[r²SCAN] cubic Al₃Np in Pm-3m: N(EF) with SOC = 0.50 per eV per atom
[r2SCAN+rVV10] tetragonal Al₂AuCuTe₄ in I-4: m*_DOS (electrons) = 0.12 m0, 300 K effective density of conduction-band states NC = 1e+18 cm^-3, energy separation to the next conduction band = 0.57 eV, hole effective mass = 0.58 m0, density-of-states mass md* for holes = 0.85 m0, effective valence band density of states (300 K) = 2e+19 cm^-3
[r2SCAN+rVV10] Rb2Cu2HfTe4 in C222: me* along a = 0.39 m0, effective mass of electrons along the crystallographic c axis = 0.48 m0, electron effective mass along b = 1.2 m0
[r2SCAN+rVV10] rhombohedral SnBi₂S₄ in R-3m: average Bi Bader charge = 1.30 e, average Sn Bader charge = 1.09 e, average S Bader charge = -0.92 e
[r2SCAN+rVV10] NaCeAuSe3 in P21/m: total spin magnetization with SOC = 0.29 μB per formula unit
[r2SCAN+U] Dy2Mo2O7 in I41/a: incompressibility = 200 GPa
[r²SCAN] ScHfNiRh in F-43m: density of states at the Fermi level = 0.75 per eV per atom
[r2SCAN+rVV10] triclinic C₁₀H₁₂ClNO₂ in P-1: electron effective mass m* = 5.10 m0